DFT results

ordered MoSe<sub>1.25</sub>Te<sub>0.75</sub> (Pm, No. 6), -0.5% isotropic strain within the (001) plane by SevenNet-0+D3(BJ) (machine-learned potential) -> elastic strain energy 0.582 meV/atom, average of the two in-plane principal stresses (tension taken as positive) -0.850 GPa
SnPb<sub>4</sub>S<sub>2</sub>Te<sub>3</sub> (C2/m, No. 12), +1% equibiaxial strain in (001), other strain components zero by PET-OMat-S (machine-learned potential) -> elastic strain energy 1.975 meV/atom, average of the two in-plane principal stresses (tension taken as positive) 0.975 GPa
wurtzite gallium monoarsenide (P6<sub>3</sub>mc, No. 186), -1.5% isotropic strain within the (0001) plane by MS2 -> elastic strain energy 5.743 meV/atom, average of the two in-plane principal stresses (tension taken as positive) -2.744 GPa
GaAl<sub>2</sub>ScO<sub>6</sub> (R3, No. 146), [1-100]–[0001] shear strain: +2.25% by DFT (PBEsol) -> elastic strain energy 1.453 meV/atom, shear component of the stress tensor 2.140 GPa
PtHfS<sub>2</sub>Te<sub>2</sub>, sheet, +3% in-plane uniaxial strain perpendicular to the shortest lattice vector by DFT (PBEsol) -> elastic strain energy 3.524 meV/atom, in-plane uniaxial stress (+ tensile, − compressive) 1.087 N/m
ordered Ge<sub>0.125</sub>Si<sub>0.875</sub> (Pmm2, No. 25), [100]–[010] shear strain: +3% by PET-OMAD-S (machine-learned potential) -> elastic strain energy 2.063 meV/atom, shear component of the stress tensor 1.074 GPa
GaNi<sub>2</sub>Sb (Pmn2<sub>1</sub>, No. 31), ε_[001] = +1.2%, uniaxial by MACE-MPA-0 (machine-learned potential) -> elastic strain energy 0.210 meV/atom, tension-positive uniaxial stress 0.360 GPa
AuCu3Ge4 (P2/m), -1.5% uniaxial strain along [100] by PET-OMat-S (machine-learned potential) -> elastic strain energy 1.483 meV/atom, tension-positive uniaxial stress -1.912 GPa